{"formula": "AlNb3N2", "sg": "P63/mmc", "case": "-3% equibiaxial strain in (0001), other strain components zero", "xc": "DFT-HSE06", "calculated energy gap [eV]": 0.00}
{"formula": "Rb2GeCl4", "sg": "C2/m", "xc": "DFT-HSE06", "calculated energy gap [eV]": 3.63}
{"formula": "Hf3ZrS5Se3", "sg": "P3m1", "xc": "r2SCAN+D3(BJ)", "average volume per atom [Å³ per atom]": 23.3}
{"formula": "SnAg2Cu3", "sg": "Amm2", "xc": "DFT-r2SCAN", "calculated energy gap [eV]": 0.00}
{"formula": "Mo4Ta3Nb2", "sg": "P-3m1", "xc": "HISS", "DOS within ~0.2 eV of E_F [states/eV per atom]": 0.704}
{"formula": "Pd5Si2", "sg": "C2/c", "case": "under 8 GPa", "xc": "MACE-MPA-0 (machine-learned potential)", "average volume per atom [Å³ per atom]": 14.2}
{"formula": "Zr2MnIn", "sg": "P4/mmm", "case": "at 7.5 GPa", "xc": "PBEsol+SOC", "magnetization M [Bohr magnetons per atom]": 0.69}
{"formula": "TiNi2Al", "sg": "Fm-3m", "case": "-1.6% biaxial strain in the (001) plane", "xc": "DFT-r2SCAN", "average volume per atom [Å³ per atom]": 12.4}
{"formula": "Ti5Ge2Si3", "sg": "P2/m", "case": "under 3 GPa", "xc": "LAK", "remark": "doubtful", "DOS within ~0.2 eV of E_F [states/eV per atom]": 0.462}
{"formula": "CsCl-type InRh", "sg": "Pm-3m", "xc": "DFT-r2SCAN", "DOS within ~0.2 eV of E_F [states/eV per atom]": 0.584, "⟨v_F⟩ [10⁵ m/s]": 3.918}
{"formula": "Ru2SrO6", "sg": "P-31m", "xc": "AM05", "E_form [eV per atom]": -1.44}
{"formula": "In2Zr5N3", "sg": "R-3m", "xc": "PET-OMat-S (machine-learned potential)", "c44 [GPa]": 81.48, "ν_H": 0.263, "speed of sound (longitudinal, polycrystalline) [km s⁻¹]": 5.713, "transverse elastic wave velocity in the polycrystal [km s⁻¹]": 3.242, "elastic Debye temperature θ_D [K]": 421.2}
{"formula": "MoWCd2N4", "sg": "P-6m2", "xc": "DFT-HSE06", "calculated energy gap [eV]": 0.00}
{"formula": "MoCr4V2Ta", "sg": "Pmmm", "xc": "MACE-MPA-0 (machine-learned potential)", "bulk modulus B_0 [GPa]": 241}
{"formula": "SnMnPAs", "sg": "I212121", "xc": "HSE12s", "remark": "not the ground state; doubtful: the result may owe much to the strain of another method's geometry", "largest atomic spin magnetic moment [Bohr magnetons]": 4.184}
{"formula": "AlPtCoTi", "sg": "F-43m", "xc": "RPA@PBEsol", "remark": "doubtful: it includes the strain energy of another functional's geometry", "E_form [eV per atom]": -0.77}
{"formula": "Co2O", "sg": "Pnnm", "case": "on the lattice of Co2N", "xc": "HSE12", "magnetization M [Bohr magnetons per atom]": 1.37}
{"formula": "Mg2Cd3ZnS6", "sg": "P2/m", "case": "-3% uniaxial strain along [001]", "xc": "HSE06@PBE", "remark": "doubtful: the cell's symmetry or starting geometry may have kept it from a lower structure", "calculated energy gap [eV]": 1.09}
{"formula": "C7H6BrN3O4S2", "sg": "P1", "xc": "r2SCAN+D3(BJ)-ATM", "remark": "doubtful", "electron effective mass [m0]": 4.30}
{"formula": "Mg2Cd3S4Se", "sg": "I-4m2", "case": "on the lattice of Mg2Zn3S4Se", "xc": "PET-OMat-S (machine-learned potential)", "G_Hill [GPa]": 10.27, "Young's modulus (Voigt–Reuss–Hill average) [GPa]": 29.75, "c11 [GPa]": 116.6, "c12 [GPa]": 81.40, "c13 [GPa]": 93.74, "c33 [GPa]": 103.5}
{"formula": "InFeF6", "sg": "R-3m", "xc": "DFT-PBEsol", "remark": "not the ground state; doubtful", "average volume per atom [Å³ per atom]": 11.0}
{"formula": "PdNiGe2", "sg": "P21/m", "case": "-3.6% uniaxial strain along [001]", "xc": "DFT-HSE06", "calculated energy gap [eV]": 0.00}
{"formula": "HgPb3Te4", "sg": "C2/c", "case": "P1 atomic arrangement with 42% mixed pairs", "xc": "DFT-PBEsol", "average volume per atom [Å³ per atom]": 32.3}
{"formula": "Al4Ir6Rh3Ag3", "sg": "Cm", "case": "at the lattice parameters of Ag3Rh3Co6Al4", "xc": "DFT-r2SCAN", "DOS within ~0.4 eV of E_F [states/eV per atom]": 0.738}